- Ca2Rh5GaSi2 (P4/mbm): r²SCAN G-modulus 59.5 GPa, elastic modulus (E) 157 GPa, Poisson ratio 0.32, crystallographic density Dx 7.60 g cm⁻³, inverse volume compressibility 146 GPa, universal anisotropy factor AU 0.18
- C5H11KO8S (P21): r2SCAN+rVV10 G-modulus 11.9 GPa, elastic modulus (E) 31.0 GPa, Poisson ratio 0.30, crystallographic density Dx 2.02 g cm⁻³, inverse volume compressibility 25.9 GPa, universal anisotropy factor AU 1.0
- Cu3Au3Al2 (Pmmm): r²SCAN G-modulus 31.2 GPa, elastic modulus (E) 87.7 GPa, Poisson ratio 0.40, crystallographic density Dx 12 g cm⁻³, inverse volume compressibility 152 GPa, universal anisotropy factor AU 9.3
- CoHf6P2 (P-62m): r²SCAN G-modulus 91.7 GPa, elastic modulus (E) 229 GPa, Poisson ratio 0.25, crystallographic density Dx 12.3 g cm⁻³, inverse volume compressibility 152 GPa, universal anisotropy factor AU 0.13
- Sr2CaIrO6 (P21/c): r²SCAN G-modulus 58.6 GPa, elastic modulus (E) 152 GPa, Poisson ratio 0.30, crystallographic density Dx 6.07 g cm⁻³, inverse volume compressibility 125 GPa, universal anisotropy factor AU 0.39
- GdLu3S6 (P21/m): r²SCAN G-modulus 39.4 GPa, elastic modulus (E) 101 GPa, Poisson ratio 0.29, crystallographic density Dx 6.54 g cm⁻³, inverse volume compressibility 79.4 GPa, universal anisotropy factor AU 0.29
- IrLa2Si3 (Fmmm): r²SCAN G-modulus 60.2 GPa, elastic modulus (E) 151 GPa, Poisson ratio 0.26, crystallographic density Dx 7.03 g cm⁻³, inverse volume compressibility 100 GPa, universal anisotropy factor AU 0.42
- BO4Sb (I41/amd): r²SCAN G-modulus 139 GPa, elastic modulus (E) 350 GPa, Poisson ratio 0.26, crystallographic density Dx 6.06 g cm⁻³, inverse volume compressibility 233 GPa, universal anisotropy factor AU 1.0